According to PBEsol, Ti2FeCoAl8 (I4/mmm) (in the unit cell of Mn2FeCoAl8) has a net magnetic moment μ of 0.05 μB/atom. According to r2SCAN, FrLuSe2 (R-3m) has a softest optical mode frequency at q = 0 (negative if unstable) of 43.81 1/cm, a relative permittivity ε_r (electronic contribution, averaged over directions) of 5.297, a long-wavelength index of refraction (isotropic average) of 2.301 and an optical anisotropy Δn (n_e − n_o) of -0.118.